With r2SCAN, we obtain for a (112) slab of Pt5HfSi (space group P4/mmm) an electron work function of 5.0 eV.
With band alignment in G0W0 (on r2SCAN's bands), we obtain for a (001) slab of ordered Cs1.5K1.5Ba2TaO6 (space group C2/m) an ionisation potential of the most stable crystal face from one-shot GW of 2.93 eV and an electron affinity from one-shot GW of -1.67 eV.
Calculations on the (10-12) surface of Rh2WO6 (space group P-31m) with PBEsol yield an electron work function of 5.5 eV.
With r2SCAN, we obtain for HfCr2InK2S8 (space group C2/m) (remark: the magnetic order is undecided) a maximum local moment m_max of 2.69 Bohr magnetons, a net magnetization of 0.17 T, an absolute DOS spin polarization at EF of 91 % and a ferromagnetic stabilization energy relative to the lowest competing magnetic order of 0.0 meV per magnetic atom.
With DD-r2SCANH with spin-orbit coupling, we obtain for Sn2PbO6 (space group P42/mnm) a calculated band gap of 2.3 eV.
Calculations on Ir2W (space group Pnma) with r2SCAN yield a formation energy per atom of -0.4 eV atom⁻¹.
With HSE06, we obtain for Ag2Al2TeS3 (space group C2) a mean atomic volume of 24 Å^3/atom.
With r2SCAN, we obtain for AlScZnO4 (space group P2/m) a crystallographic density Dx of 4.42 g/cm^3, an energy above the lowest-energy combination of other phases of 55 meV atom⁻¹ and a cohesive energy of 5.93 eV atom⁻¹.